Crystal; Space group; System; Theory; Remark; Result; lab value
Ca2 La1 Nb1 O6; No. 146; -2% (0001) biaxial strain; GAM; -; "average electronic part of the relative permittivity 4.442; directionally averaged long-wavelength refractive index 2.107; signed birefringence (nε − nω) -0.032"; -
ordered TiS₀.₄Se₁.₂Te₀.₄; No. 156; -; r2SCAN+rVV10; -; "unit-cell parameter a 3.555 Å; lattice constant c 30.96 Å; density ρ 5.059 g/cm³; average nearest-neighbour interatomic distance 2.542 Å; shortest Se nearest-neighbour distance 2.512 Å; largest Se–ligand distance in the first coordination shell 2.576 Å"; -
Nb1 P1 Ru1; No. 216; -; PBEsol on HSE06 bands+SOC; -; "direction-averaged μe at 300 K 676.5 cm²/Vs; p-type carrier mobility at 300 K (orientational average) 162.5 cm²/Vs"; -
Fe3 Ni2; No. 71; -; DFT (PBEsol); -; magnetization M 1.74 μB/atom; Fe0.6Ni0.4 (alloy, Fm-3m): saturation moment per atom 1.82 μB
Al1 Y1 Zn2; No. 166; -; HSEsol; -; "density of states within about 0.2 eV of the Fermi energy 0.409 states/eV per atom; ⟨vF⟩ 7.730 10⁵ m/s"; -
Al7 As1 N2 P4; No. 160; -; PET-OMat-S (machine-learned potential); without LO-TO splitting; highest phonon wavenumber at q = 0 (without LO–TO splitting) 693 1/cm; -
Sr4Bi2O; I4mm; -; TM; -; volume 31.2 Å³ per atom; -
ordered Ga₀.₇₅Al₀.₂₅P₀.₂₅As₀.₇₅; No. 38; +1.5% (001) biaxial strain; DFT (r2SCAN); -; softest optical mode frequency at q = 0 (negative if unstable) 67.25 1/cm; -
I6 Na1 Rb2 Rh1; No. 164; -; optB88-vdW; doubtful; me* 0.74 m_e; -
Cs1 Li1 Mg1 S2; No. 119; -; MACE-MPA-0+D3(BJ) (machine-learned potential); -; "modulus of rigidity (Hill average) 19.30 GPa; Hill-averaged Young's modulus 46.12 GPa; elastic tensor component C11 61.62 GPa; elastic tensor component C12 4.06 GPa; elastic tensor component C13 14.39 GPa; elastic tensor component C33 39.23 GPa"; -
ordered In₀.₂₅Al₀.₇₅P₀.₅As₀.₅; No. 115; -; DFT (r2SCAN); -; "unit-cell parameter a 4.011 Å; lattice constant c 11.37 Å; density ρ 3.701 g/cm³; average nearest-neighbour interatomic distance 2.436 Å; shortest Al nearest-neighbour distance 2.400 Å; largest Al–ligand distance in the first coordination shell 2.442 Å"; -
LaAlSi; I41md; -; DFT (PBEsol); -; formation energy per atom -0.71 eV per atom; -